Formula & Symmetry & Case & Functional & Result \\
\hline
LaY2N3 & P6_1 & - & r2SCAN meta-GGA & atomic volume 19 Å^3/atom \\
Mg2Si5N8 & Cc & - & HSE06 hybrid DFT & formation energy from the elements -1.2 eV atom⁻¹ \\
Ca2MgCo2Si2 & I4/mmm & - & r2SCAN+rVV10 & total magnetic moment per atom 0.0 μB per atom \\
Ge5Nb12SiTe24 & P-1 & - & r2SCAN+rVV10 & total magnetic moment per atom 0.0 μB per atom \\
TaBN & P-3m1 & - & r2SCAN+D4 & exfoliation energy 22.9 meV Å⁻²; exfoliation energy excluding the vdW contribution 5.7 meV Å⁻² \\
Ca16HfSi7O32 & Pm & - & PBE0 & calculated band gap 6.5 eV \\
LiBa2InTe3 & Cmce & - & r2SCAN meta-GGA & total magnetic moment per atom 0.0 μB per atom \\
Sc4Hf3ZrFe16 & Cmm2 & (021) surface & r2SCAN meta-GGA & surface energy σ 2.5 J m⁻² \\